Computed values

Re substituting for Ag at the unstable stacking fault for 1/6[11$\bar{2}$] slip on (111) in Ag (space group Fm$\bar{3}$m) was studied in PBEsol on r2SCAN geometries (remark: not checked against measurements; this method finds another magnetic state), where its segregation energy at the site closest to the fault plane (negative = bound) equals 0.129 eV and its segregation energy at the lowest-energy site near the fault (negative = bound) equals 0.004 eV.
A Zn atom (neighbours O at 1.91, 1.95 and 1.98 Å; nearest metal In at 2.95 Å; 2.08 Å from the defect) at an O vacancy (charge +1; the missing O was bonded to 1 Ga and 3 Zn; nearest metals Ga at 1.8 Å, Zn at 2.1 Å, Zn at 2.9 Å, Zn at 3.1 Å and Ga at 3.3 Å) in amorphous InGaZnO$_{4}$ generated with a cooling rate of 3 K/ps was studied in r²SCAN (remark: a learned potential made the glass; it may ionize in a larger cell; this form is never the stable one in HSE06), where its s-orbital spin population in the atom's PAW sphere equals 0.009 electrons, its l = 1 projected spin population in the atom's PAW augmentation sphere equals 0.010 electrons and its d-projected spin population within the atomic PAW sphere equals 0.008 electrons.
The reaction MoCl5 → MoCl4* + Cl* on clean Ru(0001) (1.01 nm² cell) was studied in optB88-vdW//r2SCAN+rVV10 (remark: not checked against measurements), where its reaction energy from the separated reactants to the adsorbed products, with the surface annealed equals -5.75 eV.
The reaction MoOF4 → MoOF3* + F* at a full inhibitor layer of acetylacetone (enol) (bound by Hacac + OH* → C5H7O2* + H2O; 3.6 per nm²), less one molecule per cell, on amorphous Al2O3 with 7.2 OH per nm² (1.11 nm² cell, gas at 10 Pa) was studied in transition-state theory on rev-vdW-DF2//r2SCAN+rVV10 (remark: not checked against measurements; from a constrained structure, not a true saddle; in the adsorbed product the ligand only bridges to the surface; one patch of a glass that a learned potential made; the product can fall back, so it assumes a further step that takes 1 s; the slab has a lower form; the true top may be higher; with estimated vibrations), where its base-10 logarithm of the per-site net rate in s⁻¹ at 250 °C, assuming no competing reactions equals -2.0, its base-10 logarithm of the per-site net rate in s⁻¹ at 400 °C, assuming no competing reactions equals -4.7 and its base-10 logarithm of the per-site net rate in s⁻¹ at 550 °C, assuming no competing reactions equals -6.4.